r²SCAN run on (1 0 1) HfMoN surface in P4/nmm, 8.8 Å film finished: γ_surf = 3.37 J/m^2
GGA-PBEsol run on (0 0 1) Mo₃IrPt₂ surface in P2/m, 13.3 Å film finished: γ_surf = 2.63 J/m^2
r²SCAN run on BaGeAs in P-6m2, (11-20) surface, 13.7 Å film finished: γ_surf = 0.16 J/m^2
LDA run on Ti2TaRu3 in Cmmm, (100) surface, 8.7 Å film (remark: doubtful: it includes the strain energy of another functional's geometry) finished: γ_surf = 2.75 J/m^2
r²SCAN run on (1 1 0) MnCoPtAl surface in F4̄3m, 8.4 Å film finished: γ_surf = 2.05 J/m^2
GGA-PBEsol run on (1 1 0) HfZrBi surface in I4mm, 7.9 Å film finished: γ_surf = 1.33 J/m^2
r²SCAN run on (112̄0) NaIrS₂ surface in P3̄m1, 9.1 Å film finished: γ_surf = 1.25 J/m^2
HSE run on (1 0 0) Cs₂CuAuBr₆ surface in I4/mmm, 7.5 Å film finished: γ_surf = 0.08 J/m^2
PET-OMat-S (machine-learned potential) run on Ag2CdSiS3Te in Cm, (010) surface, 3.9 Å film finished: γ_surf = 0.29 J/m^2
GGA-PBEsol run on (0 1 0) Sr₃ZnIn surface in Cmcm, 10.8 Å film finished: γ_surf = 0.34 J/m^2
GGA-PBEsol run on OsBiSe in P21/c, (010) surface, 6.4 Å film finished: γ_surf = 1.05 J/m^2
SevenNet-l3i5 (machine-learned potential) run on (112̄0) La₂PdAgGe₂ surface in P6̄m2, 11.0 Å film finished: γ_surf = 1.03 J/m^2
HSE run on TaWMo2C4 in P3m1, (11-20) surface, 5.8 Å film (remark: doubtful: it includes the strain energy of another functional's geometry) finished: γ_surf = 3.59 J/m^2
r²SCAN run on (0 1 0) NbW₂Mo₃ surface in Cmmm, 9.5 Å film finished: γ_surf = 4.20 J/m^2
GGA-PBEsol run on (1 1 0) Cs₂KNiF₆ surface in Fm3̄m, 9.4 Å film (remark: doubtful: the cell isn't fully relaxed) finished: γ_surf = 0.32 J/m^2
PET-OMat-S (machine-learned potential) run on Pd4Cu3Al2 in P-3m1, (11-20) surface, 8.4 Å film finished: γ_surf = 1.41 J/m^2
MACE-MPA-0 (machine-learned potential) run on Y3Cu4Zn2 in C2/m, (110) surface, 11.6 Å film finished: γ_surf = 1.08 J/m^2
HISS run on (1 0 0) Fe₄Pt₄Ni surface in I4/mmm, 12.1 Å film (remark: doubtful: it includes the strain energy of another functional's geometry) finished: γ_surf = 2.08 J/m^2
GGA-PBEsol run on (1 1 0) TaPdZn₂ surface in P4/mmm, 10.1 Å film finished: γ_surf = 1.96 J/m^2
PBEsol+SOC run on (101̄1) Li₆UO₆ surface in R3̄m, 15.5 Å film (remark: doubtful: it includes the strain energy of another functional's geometry) finished: γ_surf = 0.48 J/m^2
GGA-PBEsol run on (0 0 1) FeAu₄ surface in I4/mmm, 9.9 Å film finished: γ_surf = 1.10 J/m^2
HSE run on (112̄0) Li₃AcBi₂ surface in P3̄m1, 7.1 Å film finished: γ_surf = 0.70 J/m^2
PET-OMat-S (machine-learned potential) run on rutile MoO2 in P42/mnm, (110) surface, 13.1 Å film finished: γ_surf = 1.15 J/m^2
r²SCAN run on (1 1 0) Rb₂NaRuF₆ surface in Fm3̄m, 9.0 Å film (remark: doubtful: the reference from which the result counts may be unsound) finished: γ_surf = 0.37 J/m^2
r²SCAN run on (1 0 1) SrRh₂As₂ surface in I4/mmm, 7.6 Å film finished: γ_surf = 0.83 J/m^2
mBEEF run on (1 0 0) Pd₈AuZn₂ surface in C2/m, 13.1 Å film (remark: doubtful: it includes the strain energy of another functional's geometry) finished: γ_surf = 1.49 J/m^2
GGA-PBEsol run on Ti5VGa6 in Immm, (001) surface, 5.8 Å film finished: γ_surf = 1.65 J/m^2
LDA run on CaCdPH in P63mc, (11-20) surface, 10.5 Å film (remark: doubtful: it includes the strain energy of another functional's geometry) finished: γ_surf = 0.83 J/m^2
optB86b-vdW run on (0 0 1) MgRuO₄ surface in P2/c, 10.1 Å film (remark: doubtful: it includes the strain energy of another functional's geometry) finished: γ_surf = 1.36 J/m^2
HSE run on (0001) Nb₅Mo₄ surface in P3̄m1, 8.3 Å film (remark: doubtful: it includes the strain energy of another functional's geometry) finished: γ_surf = 2.78 J/m^2
r²SCAN run on (101̄0) Sr₂Cu₃Al₆ surface in P6̄2m, 13.4 Å film finished: γ_surf = 0.91 J/m^2
r²SCAN run on (101̄0) Mg₂Pd₃Sn surface in P3̄m1, 7.8 Å film finished: γ_surf = 1.17 J/m^2